Ni₂MnLa [No. 225] by r2SCAN meta-GGA → average volume per atom 17.8 Å^3/atom
TiSiAs [Pnma] by r2SCAN+rVV10 → average volume per atom 15.7 Å^3/atom